Calculated properties

bare rutile SnO2(110), ordered monolayer of the phosphonic acid C11H26NO3P (R-PO(OH)2 → RPO3H* + H*, R = 11-aminoundecyl, H* on a surface anion)
functional: BEEF-vdW on rev-vdW-DF2 geometries
remark: not checked against measurements; sensitive to the slab's thickness; a small difference, which magnifies errors; at one density or more, not every molecule is bonded to the surface; at one density or more, a proton has passed between the heads, so the equation gives their average form
ΔE per added molecule (3.11 → 4.66 molecules/nm², ΔE < 0 favorable): -1.5 eV

hydroxylated α-Al2O3(1-102) (terminal OH: 4.1 per nm², bridging OH: 4.1 per nm²), ordered monolayer of the aminosilane C8H21NSi (O-H* + R-SiMe2(NMe2) → O-SiMe2R* + HNMe2, R = butyl)
functional: r²SCAN+rVV10 on rev-vdW-DF2 geometries
remark: not checked against measurements; a small difference, which magnifies errors
ΔE per added molecule (2.05 → 2.74 molecules/nm², ΔE < 0 favorable): -0.7 eV